DFT results

Ta2WSnS8 (P1), Se substituting for S (site 4 of 8), 1 in 16 by rVV10 -> lattice constant a 3.414 Å, lattice constant b 6.008 Å, lattice constant c 12.63 Å, mean distance from the doped site to its 3 nearest neighbours 2.672 Å, change in volume per atom 0.706 %
HfTaS2Se2 (P3m1), neutral Se-on-S antisite (next to 3 Ta), 24-atom cell, from the pure elements by r2SCAN+rVV10+SOC (remark: doubtful: it includes the strain energy of another functional's geometry) -> formation energy 0.4 eV